First-principles data

formula & symmetry & system & theory & remark & result \\
\hline
HZO & Pc & substitutional Al impurity at the Zr site ($\mathrm{Al_{Zr}}$), polar orthorhombic phase, Hf and Zr in alternate (001) planes, charge 0, spin 1/2, about C1 symmetry, nucleus: Zr with 7 O at 2.00 to 2.47 Å, 2.47 Å from the atom with the most spin & HSE06 hybrid DFT & a lower, rearranged state exists & quadrupole coupling eQVzz/h of ⁹¹Zr -39.8 MHz; field-gradient asymmetry η 0.65; net spin on the atom (in its Voronoi cell) -0.008 electrons; net s spin on the atom (in its PAW sphere) -0.001 electrons; net d spin on the atom (in its PAW sphere) -0.005 electrons \\
baddeleyite (zirconium dioxide) & - & substitutional Cu impurity at the Zr site ($\mathrm{Cu_{Zr}}$), charge -2, spin 1/2, about C1 symmetry, nucleus: Zr with 7 O at 2.01 to 2.31 Å, 3.6 Å from the atom with the most spin & r²SCAN on HSE06 geometries & not checked against measurements & quadrupole coupling eQVzz/h of ⁹¹Zr -30.2 MHz \\